DFT results

1. sphalerite zinc telluride, P dopant on a Zn site (P$_{Zn}$): r2SCAN+rVV10 Bader charge on P for defect charge state q = +1 0.05 e, Bader charge on P for defect charge state q = 0 -0.05 e, Bader charge on P for defect charge state q = -2 -0.41 e, Bader charge on P for defect charge state q = -3 -0.62 e
2. amorphous InGaZnO_x (In/Ga/Zn molar ratio 5/1/3), O atom (bonded to 2 In and 1 Ga; 2.87 Å from the defect) at an O vacancy holding one H (charge +1; as H on metal; the missing O was bonded to 2 In and 1 Zn; nearest metals In at 2.1 Å, In at 2.1 Å, Zn at 2.2 Å, In at 3.2 Å and Zn at 3.2 Å): HSE06 on r2SCAN geometries (remark: such values missed their lab check; a learned potential made the glass) C_Q (e²qQ/h) of ¹⁷O 4.20 MHz